{"compound": "Si(100)-p(2×2) + 1.7 F/nm², adsorbed on the bare buckled-dimer surface", "system": "removal of one surface atom as SiF2(g), surface area of 1.18 nm² per cell", "method": "HSE06//r2SCAN+rVV10", "remark": "not checked against measurements; an upper bound", "removal energy (at the easiest site found, with any ligands taken from the surface) [eV]": 4.72}
{"compound": "initially bare Al(111), after adsorbing 10.9 Br per nm²", "system": "removal of one surface atom as AlBr2(g), 0.83 nm² cell", "method": "RPBE//r2SCAN+rVV10", "remark": "not checked against measurements; a rebuilt layer, which a real surface needn't reach; an upper bound", "removal energy (at the easiest site found, with any ligands taken from the surface) [eV]": 1.18}